DFT results

gas-phase reaction Si(iBu)4 → SiH(iBu)3 + Me2C=CH2 by r2SCAN-D4//PBE0-D3(BJ) (remark: not checked against measurements) => ΔH_rxn at 298 K 105.0 kJ mol⁻¹